Crystal; Space group; System; Functional; Remark; Result
cubic Zr3Al2O; #213; -; WC; -; N(E) within ~0.4 eV of E_F 0.511 states/eV per atom
monoclinic BiTe2; #12; nanosheet, 3 layers; rVV10; -; directionally averaged hole effective mass (harmonic mean) 0.143 m₀
SrO2; -; (100) film, about 10 Å thick, with S for the outermost O; HISS; -; calculated direct band gap 3.927 eV
MnRhCoZn; F-43m; -; PBEsol; -; "stiffness matrix element C12 197.2 GPa; stiffness matrix element C44 138.1 GPa; maximum local spin moment 2.674 μ_B; Poisson's ratio from the Hill-averaged bulk and shear moduli 0.360"
Zn2Ga2N2SO; Pm; -; HSEsol; -; average volume per atom 13.1 Å3/atom
rhombohedral Sr5Ca3Ni2S12; #155; -; r²SCAN; doubtful: two programs disagree under PBEsol; directionally averaged hole effective mass (harmonic mean) 0.768 m₀
triclinic BaBi2F12; #2; -; rVV10; doubtful; directionally averaged hole effective mass (harmonic mean) 9.089 m₀
C3NH5Br; -; I_Br center in a sheet, 25% I; PBEsol+D3(BJ); doubtful; electron affinity χ 3.05 eV
orthorhombic CaPbMoO5; #44; -; vdW-DF-C09; -; mixing energy relative to Pb2MoO5 and Ca2MoO5 in the I4mm structure 2.332 meV per atom
In2PSb; P21/m; (010) surface, 8.3 Å film; HSE06; doubtful: it includes the strain energy of another functional's geometry; γ_surf 0.41 J/m2
monoclinic Zn8S5Te3; #8; V_Te⁰ center (site 2 of 3), 32-atom cell, from the pure elements; PET-MAD-S 1.6 (machine-learned potential); -; formation energy E_f 2.67 eV
orthorhombic WCl2Br2; Immm; neutral antisite W on the Br sublattice (site 1 of 2), 30 atoms/cell; HSE06; -; "calculated HOMO-LUMO gap 0.591 eV; net spin magnetization integrated over the cell 1 μ_B; maximum local spin moment 0.714 μ_B"
Mo2S2SeTe; Pm; sheet, 3 layers; r²SCAN; doubtful; IP 4.01 eV
rhombohedral Ga4Al2BP7; #160; -; HSE06; -; "calculated widest DOS gap near the Fermi level E_F 1.506 eV; calculated HOMO-LUMO gap 1.506 eV"
monoclinic Ca5LaN4; #12; (100) face, 22.7 Å film; v2-sregTM; -; calculated electronic band gap 0.00 eV
MgHg2Zn2Te5; I-4m2; -; PET-OMat-S (machine-learned potential); -; average volume per atom 33.4 Å3/atom